Calculated properties

Within r2SCAN+rVV10, the etch step *Al + *NH2 + HCl(g) → *Al-Cl + NH3(g) (HCl turning NH2 into NH3) on (10-10) surface of AlN with one NH2 bonded to each outermost aluminum atom and one H to each outermost nitrogen atom (0.93 nm² surface cell) is found to have a change in supercell dipole along the outward surface normal, from the pre-reaction surface to the post-reaction surface free of gaseous products of -0.23 e Å.

Within LAK on r2SCAN geometries, a Ga atom (bonded to 5 O; 3.07 Å from the defect) at interstitial H (charge +1; as a hydroxyl; nearest metals Ga at 2.4 Å, In at 2.6 Å, In at 2.8 Å, Zn at 2.9 Å and Ga at 3.1 Å) in a-InGaZnO4 obtained at a quenching rate of 270 K ps⁻¹ (remark: such values missed their lab check; a learned potential made the glass) is found to have a C_Q(⁷¹Ga) of -16.4 MHz.

Within r2SCAN+rVV10, Al_Zr at the 180° domain wall on (010) in polar orthorhombic ZrO2 (space group Pca2_1) (tetragonal mode preserved across the wall, polar layers in registry, charge state -1, defect at (0, 0, 0) in the nonpolar parent cell, one defect per 54 Å² of wall) is found to have a shortest bond distance around Al at the energetically preferred domain-wall site of 1.83 Å, a net Bader charge of Al at its preferred position at the wall of 2.58 e, a d_min(Al) in the preferred domain of 1.90 Å and a Bader charge on Al in the energetically favored domain of 2.60 e.

A freestanding (100) thin film (t = 1.16 nm) of iridium in No. 225 (6-atomic-layer-thick film) was studied in RPBE on rescaled r2SCAN geometries, where its Fermi-level DOS per atom equals 1.06 states/(eV atom).